Simulation summary

According to r2SCAN, ScRh₂Sn [I4/mmm] has an absorptive part ε2 of the interband dielectric function averaged from 800 to 2500 nm of 14.
At the r2SCAN level, TiNiRhSn [I-4m2] shows a magnitude of ms(Ti) with SOC of 0.22 μB, a magnitude of ms(Ni) with SOC of 0.57 μB, a magnitude of ms(Rh) with SOC of 0.20 μB and a spin contribution to the total magnetic moment with SOC of 1.02 μB per formula unit.
According to r2SCAN, Sc₂Ni₂Ge [Immm] has a bulk elastic modulus of 126 GPa.
According to r2SCAN+rVV10 shifted to the HSE06 gap, Rb₂AgBrCl₃ [Amm2] has an index of refraction along a at a wavelength of 589 nm of 1.60, a n (E ∥ b, λ = 589 nm) of 1.48 and an index of refraction along c at a wavelength of 589 nm of 1.60.